Simulation summary

[r2SCAN with semicore states] low-density a-InGaZnO4 model with ρ = 4.75 g·cm⁻³, O atom (bonded to 2 In and 1 Ga at 1.84 to 2.14 Å), melt-quench model no. 7, without defects (remark: such values missed their lab check; a learned potential made the glass): ¹⁷O quadrupolar coupling constant C_Q = 4.90 MHz